Computed values

With r2SCAN+rVV10, we obtain for the band of the antisymmetric C-H stretch of CH3 bonded to C (4 modes per cell) at the reacting site before the step N-Hf(NH2)(NEtMe)2* + NH3 → N-Hf(NH2)2(NEtMe)* + HNEtMe (earlier: Hf(NEtMe)4 binds at N-H and loses NEtMe as HNEtMe, then NH3 replaces the grafted group's NEtMe with NH2, releasing HNEtMe) on β-Si3N4(0001) with NH2 and NH coverages of 6.0 and 6.0 nm⁻² (cell area 1.5 nm²) (remark: such values missed their lab check in r2SCAN+rVV10) a harmonic wave number of the lowest-energy mode in the band of 3070 cm⁻¹, a position of the band's highest-lying mode in the harmonic approximation of 3091 cm⁻¹, a harmonic vibrational wavenumber for light polarised along the surface normal of 3086 cm⁻¹ and an ω_harm (E ∥ surface) of 3074 cm⁻¹.